{"formula": "Nb2O6Sr (0 1 2)", "sg": "P21/c, No. 14", "xc": "r2SCAN", "surface energy [J/m²]": 0.8}
{"formula": "HfNSc (0001)", "sg": "P3m1, No. 156", "xc": "PBEsol", "surface energy [J/m²]": 1.7}
{"formula": "Co3Fe8HoTi (0 3 1)", "sg": "Imm2, No. 44", "xc": "r2SCAN", "surface energy [J/m²]": 2.3}
{"formula": "ordered Mg0.5Cd0.5Se (2 1 0)", "sg": "Pna21, No. 33", "xc": "r²SCAN+rVV10", "surface energy [J/m²]": 0.5}